First-principles data

When the band of the O-H stretch of weakly hydrogen-bonded OH bonded to Hf and two La (one mode per cell) at the reacting site after the step O-H* + O-HfCl3* → (O)2HfCl2* + HCl (earlier: HfCl4 binds at O-H and loses Cl as HCl) on hydroxylated hexagonal La2O3(0001), with 10.0 OH per nm² (1.2 nm² cell) is calculated with DFT (PBEsol) (remark: not checked against measurements; one of several forms of this termination; the product may have lower forms), the infrared intensity I_⊥ (per cell, field perpendicular to the surface plane) is 1.1 km/mol. We ran DFT (PBEsol) on the band of the Si-O stretch of OH bonded to Si (the lower in wavenumber of 2 such; one mode per cell) at the reacting site before the step O-H* + O-Hf(C5H5)(NMe2)2* → (O)2Hf(C5H5)(NMe2)* + HNMe2 (earlier: HfCp(NMe2)3 binds at O-H and loses NMe2 as HNMe2) on a-SiO2 (4.1 OH/nm²) (1.5 nm² cell) (remark: not checked against measurements; one small patch, and a learned potential made the glass; rough, from few k-points) and found that its IR intensity per cell summed over both in-plane directions is 260 km/mol. When the band of the scissor of NH2 bonded to Si (one mode per cell) at the reacting site before the step N-H* + SiCl4 → N-SiCl3* + HCl on β-Si3N4(0001) with 6.0 NH2 and 6.0 NH per nm² (1.5 nm² cell) is calculated with rev-vdW-DF2 (remark: not checked against measurements), the infrared intensity I_⊥ (per cell, field perpendicular to the surface plane) is 28 km/mol. We ran DFT (PBEsol) on the band of the bend of OH bonded to Al (one mode per cell) at the reacting site after the step O-AlMe(OiPr)* + H2O → O-Al(OH)(OiPr)* + CH4 (earlier: AlMe2(OiPr) monomer binds at O-H and loses Me as CH4) on amorphous InGaZnO4 with 6.9 OH per nm² (1.2 nm² cell) (remark: not checked against measurements; one small patch, and a learned potential made the glass; the product may have lower forms) and found that its infrared intensity I_⊥ (per cell, field perpendicular to the surface plane) is 98 km/mol.